NbO, slab model of the (110) surface, ca. 10 Å thick, outermost niobium exchanged for antimony by DFT (PBEsol) => workfunction 4.16 eV
monoclinic LaCoAl (space group P21/c), (1 0 0) facet, thickness t = 9.4 Å by r2SCAN+rVV10 => workfunction 2.72 eV
monoclinic MoRuNi (space group P21/m), (0 1 0) facet, thickness t = 6.3 Å by HSE06 hybrid DFT => workfunction 4.83 eV
hexagonal K6AsBi (space group P-6m2), (11-20) facet, thickness t = 8.9 Å by DFT (PBEsol) (remark: doubtful) => workfunction 2.71 eV
tetragonal Ti6RhCu (space group I4/mmm), (1 0 0) facet, thickness t = 6.4 Å by HISS => workfunction 4.04 eV
Rh2Ni3, slab model of the (001) surface, roughly 13 Å in thickness, a {110} face of the cubic parent, outermost nickel substituted with copper by vdW-DF-cx (remark: doubtful) => workfunction 4.57 eV
trigonal ordered ZrSe0.5Te1.5 (space group P-3m1), free-standing 2D crystal, 2 layers thick by r2SCAN+SOC (remark: doubtful) => workfunction 4.97 eV
monoclinic Mn2Ni4Zn3 (space group C2/m), (1 1 0) facet, thickness t = 9.9 Å by r2SCAN meta-GGA => workfunction 4.23 eV
tetragonal Ba2Sr4Bi3O2 (space group I4/mmm), (1 0 0) facet, thickness t = 7.6 Å by HSEsol => workfunction 2.98 eV
orthorhombic WSnS4 (space group Pmmn), free-standing 2D crystal, 2 layers thick by HSE06 hybrid DFT => workfunction 6.17 eV
tetragonal BaMgGa3 (space group I-4m2), (1 0 0) facet, thickness t = 9.0 Å by r2SCAN meta-GGA => workfunction 3.39 eV
tetragonal TaAu (space group P4/mmm), (1 0 1) facet, thickness t = 11.8 Å by DFT-LDA => workfunction 4.97 eV